| crystal | symmetry | system | theory | remark | E<sub>form</sub> [eV] |
|---|---|---|---|---|---|
| Si<sub>6</sub>GeSn<sub>5</sub> | Cm | neutral antisite germanium on the silicon sublattice (Ge<sub>Si</sub>) (site 3 of 6), 36-atom cell, from the pure elements | DFT (PBEsol) | - | -0.16 |
| W2Mo2S5Te3 | P3m1 | neutral O interstitial, 48-atom cell, from the pure elements | MS1 | doubtful: it includes the strain energy of another functional's geometry | -0.36 |
| Sr3Mg2 | P4/mmm | neutral Sr vacancy (site 1 of 4), 40-atom cell, Mg-rich | DFT (PBEsol) | doubtful | 1.43 |
| In<sub>5</sub>AlN<sub>5</sub>As | P1 | neutral oxygen in an interstitial position (O<sub>i</sub>), 24-atom cell, from the pure elements | hybrid DFT (HSE06) | doubtful: it includes the strain energy of another functional's geometry | -0.48 |
| Y2PdGa7 | P4mm | neutral Ga vacancy (site 5 of 5), 30-atom cell, from the pure elements | DFT (r2SCAN) | - | 0.04 |
| TaNbC2 | P-1 | neutral C vacancy (site 3 of 5), 32-atom cell, from the pure elements | DFT (PBEsol) | - | 0.56 |
| ordered LaPtSb<sub>0.5</sub>P<sub>0.5</sub> | P3m1 | neutral antisite phosphorus on the platinum sublattice (P<sub>Pt</sub>) (next to 3 Sb), 24-atom cell, from the pure elements | vdW-DF3-opt1 | doubtful: it includes the strain energy of another functional's geometry | 1.57 |
| NiRhF<sub>6</sub> | P312 | neutral native fluorine interstitial (F<sub>i</sub>), 24-atom cell, from the pure elements | hybrid DFT (HSE06) | doubtful: it includes the strain energy of another functional's geometry | 2.32 |
| ordered Ge<sub>0.6</sub>Si<sub>0.4</sub> | I-4m2 | neutral germanium vacancy (V<sub>Ge</sub>) (site 3 of 4), 30-atom cell, Ge-rich | DFT (r2SCAN) | - | 3.28 |
| Pb<sub>4</sub>F<sub>7</sub>I | Cmcm | neutral fluorine vacancy (V<sub>F</sub>) (11-fold site), 24-atom cell, from the pure elements | DFT (r2SCAN) | - | 5.20 |
| Mg<sub>2</sub>Au<sub>3</sub>Ag<sub>4</sub> | C2/m | neutral silver vacancy (V<sub>Ag</sub>) (next to 4 Ag, 4 Au and 4 Mg), 36-atom cell, from the pure elements | r2SCAN+SOC | doubtful: it includes the strain energy of another functional's geometry | 0.83 |
| NbWRu2O8 | Pmmm | neutral O-site vacancy (next to 2 Ru and 1 W), 36-atom supercell, elemental reference states | DFT (PBEsol) | - | 4.28 |
| ordered HfS<sub>1.6</sub>Se<sub>0.4</sub> | P3m1 | neutral antisite selenium on the sulfur sublattice (Se<sub>S</sub>) (site 8 of 8), 45-atom cell, from the pure elements | rVV10 | - | 0.63 |
| ordered MoS<sub>0.25</sub>Se<sub>1.25</sub>Te<sub>0.5</sub> | P1 | neutral antisite sulfur on the molybdenum sublattice (S<sub>Mo</sub>) (site 1 of 4), 24-atom cell, from the pure elements | r2SCAN+SOC | doubtful: it includes the strain energy of another functional's geometry | 5.03 |
| Ag<sub>3</sub>SbSe<sub>3</sub> | R-3 | neutral helium in an interstitial position (He<sub>i</sub>), 28-atom cell, from the pure elements | DFT (PBEsol) | - | 0.32 |
| Pt<sub>7</sub>Ni | Fm-3m | neutral oxygen in an interstitial position (O<sub>i</sub>), 32-atom cell, from the pure elements | DFT (PBEsol) | - | 1.13 |
| MgRh<sub>2</sub>Si | Fm-3m | neutral rhodium vacancy (V<sub>Rh</sub>), 32-atom cell, from the pure elements | hybrid DFT (HSE06) | doubtful: it includes the strain energy of another functional's geometry | 1.89 |
| PtAu | P4/nmm | neutral gold vacancy (V<sub>Au</sub>), 36-atom cell, Au-rich | hybrid DFT (HSE06) | doubtful: it includes the strain energy of another functional's geometry | 0.95 |
| CuSn<sub>2</sub>GaO<sub>4</sub> | C2/m | neutral copper vacancy (V<sub>Cu</sub>), 32-atom cell, from the pure elements | DFT (r2SCAN) | - | 0.94 |
| SnSi<sub>5</sub> | P3m1 | neutral antisite silicon on the tin sublattice (Si<sub>Sn</sub>) (site 1 of 2), 36-atom cell, Sn-rich | DFT-LDA | doubtful: it includes the strain energy of another functional's geometry | -0.69 |
| TiTaAl<sub>4</sub> | Cmcm | neutral nitrogen in an interstitial position (N<sub>i</sub>), 36-atom cell, from the pure elements | r2SCAN+SOC | - | -0.67 |
| NbWMoS<sub>6</sub> | P3m1 | neutral native sulfur interstitial (S<sub>i</sub>), 36-atom cell, from the pure elements | rev-vdW-DF2 | doubtful: it includes the strain energy of another functional's geometry | 2.47 |
| La<sub>8</sub>PtAs<sub>3</sub>Te<sub>4</sub> | R-3m | neutral native tellurium interstitial (Te<sub>i</sub>), 32-atom cell, from the pure elements | hybrid DFT (HSE06) | doubtful: it includes the strain energy of another functional's geometry | -1.65 |
| ordered Mg<sub>0.25</sub>Cd<sub>0.25</sub>Zn<sub>0.5</sub>Se | P3m1 | neutral antisite magnesium on the cadmium sublattice (Mg<sub>Cd</sub>), 32-atom cell, from the pure elements | optB88-vdW | doubtful: it includes the strain energy of another functional's geometry | -1.65 |
| Au<sub>5</sub>In | P2/m | neutral antisite indium on the gold sublattice (In<sub>Au</sub>) (site 2 of 3), 36-atom cell, Au-rich | BEEF-vdW | doubtful: it includes the strain energy of another functional's geometry | 0.28 |
| Ti<sub>3</sub>WMo<sub>2</sub>B<sub>4</sub> | Amm2 | neutral nitrogen in an interstitial position (N<sub>i</sub>), 30-atom cell, from the pure elements | SevenNet-0 (machine-learned potential) | - | -0.62 |
| In<sub>5</sub>NP<sub>2</sub>As<sub>2</sub> | Cm | neutral indium vacancy (V<sub>In</sub>) (site 3 of 5), 30-atom cell, from the pure elements | DFT (PBEsol) | - | 2.51 |
| ordered LaNi<sub>2</sub>In<sub>0.5</sub>Ga<sub>1.5</sub> | P-4m2 | neutral antisite gallium on the nickel sublattice (Ga<sub>Ni</sub>) (site 2 of 3), 30-atom cell, from the pure elements | DFT (PBEsol) | - | -0.02 |
| La4SbN2 | P21/m | neutral La vacancy (16-fold site), 28-atom cell, from the pure elements | DFT (r2SCAN) | - | 1.96 |
| Ti<sub>4</sub>C<sub>2</sub>SbP | P-6m2 | neutral antisite antimony on the phosphorus sublattice (Sb<sub>P</sub>), 32-atom cell, from the pure elements | SevenNet-l3i5 (machine-learned potential) | - | 2.20 |
| YAl6 | P4/nbm | neutral Y-on-Al antisite (5-fold site), 28-atom cell, Al-rich | vdW-DF-C09 | doubtful: it includes the strain energy of another functional's geometry | 1.18 |
| BaSr<sub>2</sub>Zn | P4mm | neutral antisite barium on the strontium sublattice (Ba<sub>Sr</sub>) (12-fold site), 32-atom cell, from the pure elements | hybrid DFT (HSE06) | doubtful: it includes the strain energy of another functional's geometry | 0.07 |